Computed values

* AlZn<sub>3</sub>La<sub>12</sub> [P4/mmm]: DFT-PBEsol mean density of states in a window of roughly ±0.4 eV centred on E<sub>F</sub> 1.222 states/eV per atom
* Al<sub>3</sub>Cu<sub>2</sub>Pd [P4/mmm]: r2SCAN-L mean density of states in a window of roughly ±0.2 eV centred on E<sub>F</sub> 0.245 states/eV per atom
* PbCoRhTi [R3m]: PET-OMat-S (machine-learned potential) formation energy per atom -0.17 eV/atom
* SnW2Se4Te2 [P3m1]: rVV10 formation energy per atom -0.24 eV/atom
* PdRhMo<sub>6</sub> [Pm-3]: OFR2 atomic volume 15.1 Å^3/atom
* RuMnLaP<sub>2</sub> [C2]: DFT-PBEsol atomic volume 16.2 Å^3/atom
* HgMg<sub>5</sub>S<sub>4</sub>Se<sub>2</sub> [P3m1], under biaxial strain of -4.5% in the (11-20) plane: DFT-PBEsol calculated E<sub>g</sub> (direct) 1.052 eV
* B<sub>6</sub>PAs<sub>3</sub>Sb<sub>2</sub> [P3m1]: DFT-r2SCAN elastic modulus C<sub>13</sub> 37.39 GPa, elastic modulus C<sub>33</sub> 324.4 GPa, elastic modulus C<sub>44</sub> 107.1 GPa, polycrystalline Poisson's ratio ν (Hill average) 0.150, empirically estimated Vickers hardness 17.77 GPa, speed of sound (longitudinal, polycrystalline) 7.369 km s⁻¹